Simulation summary

perovskite SrTiO3, (110) film at -2% biaxial strain, space group Imm2, pseudocubic axes a ≤ b by PBEsol (remark: the same calculation in PBEsol on the r2SCAN+rVV10 structure missed its lab check) -> ε∞ along a 6.27, relative permittivity at optical frequencies for E ∥ b 6.26, clamped-ion dielectric constant in the c direction 6.30
one H2O molecule on free-standing pristine monolayer 1H-MoS2, in its physisorption well by HSE06-D3(BJ) on r2SCAN+rVV10 geometries -> calculated Γ-point energy gap Eg in a supercell with 81 sheet atoms 2.17 eV
HfSi (space group Pnma), (100) surface plane, outer planes as cut: Si/Hf/Hf/Si at depths of 0.0/0.9/1.9/2.8 Å, axes: 6.9 × 3.8 × 5.2 Å by optB88-vdW//rev-vdW-DF2 (remark: not checked against measurements) -> surface energy σ 2.5 J m-2
gas-phase reaction Rh(iPr-amd)(CO)2 + H2 → RhH(CO)2 + HiPr-amd, iPr-amd: N,N'-diisopropylacetamidinato by ωB97M(2)//PBE0-D3(BJ) (remark: not checked against measurements; the saddle lies below the separated products; oxidative addition wasn't searched) -> ΔH‡ (298 K), one step, relative to separated reactants 87.2 kJ/mol
isolated slab with 8 metal-atom layers built from bulk P21/c ZrO2 in the (110) orientation, 2-by-1 cell, both faces clean by r2SCAN+rVV10 (remark: not checked against measurements) -> ⟨d_bond⟩ in cation layer 1 from the surface (both faces averaged) 2.079 Å, ⟨d_bond⟩ in cation layer 2 from the surface (both faces averaged) 2.137 Å, ⟨d_bond⟩ in cation layer 3 from the surface (both faces averaged) 2.134 Å, ⟨d_bond⟩ in cation layer 4 from the surface (both faces averaged) 2.139 Å
Al/Rh-terminated RhAl(110) with one outermost Al atom replaced by Ti by BEEF-vdW on rescaled rev-vdW-DF2 geometries (remark: the same calculation in rev-vdW-DF2 missed its lab check on pure metals) -> Ti-for-Al substitution energy vs. solid titanium and aluminum 0.52 eV, E_seg (vs. equivalent site 4.3 Å deep, negative when this site is preferred) 0.10 eV
splitting of CH3NH* into co-products CH3* and NH* on the (111) face of rhodium by optB88-vdW//rev-vdW-DF2 (remark: the same calculation in rev-vdW-DF2 missed its lab check) -> activation barrier relative to the adsorbed reactant 1.48 eV
amorphous indium gallium oxide with an atomic In:Ga ratio of 1:2, Ga atom (neighbours O at 1.89, 1.95, 1.98, 2.03 and 2.05 Å; nearest metal Ga at 3.02 Å; 1.79 Å from the defect) at an O vacancy (charge +1; the missing O was bonded to 1 In and 3 Ga; nearest metals Ga at 1.8 Å, Ga at 1.8 Å, Ga at 2.3 Å, In at 2.8 Å and Ga at 3.1 Å) by HSE06 on r2SCAN geometries (remark: a learned potential made the glass; this form is never the stable one in HSE06) -> spin-up minus spin-down s-electron count in the atomic PAW sphere 0.019 electrons, p-orbital spin population in the atom's PAW sphere 0.022 electrons, d-projected spin population within the atomic PAW sphere 0.010 electrons